First-principles data

With r²SCAN, we obtain for a neutral Pd-on-Cu antisite (site 3 of 4) in PdAu2Cu4Sn5 in P3m1 (36-atom cell) a density of states within about 0.4 eV of the Fermi level of 0.401 states/eV per atom.
Calculations on the AgInTe₂ (010) surface in Pna2₁ (9.1 Å thick layer) with HSE06 yield a calculated smallest direct gap of 1.935 eV. Experimentally, bulk AgInTe2 (I-42d) has a smallest direct gap of 1.12 eV (300 K, absorption).
Calculations on Na₃AgAl₂B₂S₈ in C2 with EV93 yield a calculated band gap of 3.0 eV.
Calculations on the TaAsTe (001) surface in Immm (6.4 Å thick layer) with PBEsol yield a surface energy of 1.2 J/m².
With PBEsol, we obtain for ZnTe in P-1 a lattice constant a of 4.276 Å, a lattice constant b of 8.164 Å, a lattice constant c of 8.165 Å, a density of 4.829 g/cm³, a mean distance to the nearest neighbour of 2.590 Å and a mean distance from Zn to its 4 nearest neighbours of 2.642 Å. Measurements on ZnTe (F-43m) find a density of 5.7 g/cm³ (300 K).
Calculations on GeSeTe in C2/m with r2SCAN+D3(BJ) yield an energy of formation of -0.1 eV per atom.
With rVV10, we obtain for ZrP₂O₆F₂ in P-3m1 (remark: doubtful) a hole mass (harmonic mean over directions) of 2.232 m_e.
Calculations on a two-dimensional (2D) nanosheet of Hf₂Zr₃S₇Se₃ in Cm (2 monolayers) with rVV10 yield a cleavage energy of 0.4 J/m².